{"compound": "Ge2Si3", "space_group": "R3m, #160", "system": "(0001) biaxial strain, ε = -1.2%", "method": "GFN1-xTB (tight binding)", "V/N [A^3/atom]": 22}
{"compound": "thortveitite (Sc2Si2O7)", "space_group": "C2/m", "system": "+2% biaxial strain in the (001) plane", "method": "PBE", "remark": "doubtful", "directionally averaged hole effective mass (harmonic mean) [m₀]": 2.078}
{"compound": "WMoO6", "space_group": "P4mm, #99", "system": "(001) biaxial strain, ε = -2.4%", "method": "PBE", "lowest zone-centre optic mode frequency (negative when imaginary) [1/cm]": -456.3}
{"compound": "silicon(IV) oxide", "space_group": "C2, #5", "system": "-3% [010] uniaxial strain", "method": "GLLB-SC", "computed band gap [eV]": 10.3, "measured": "unstrained SiO2 (amorphous, fused silica): band gap 9.0 eV (298 K)"}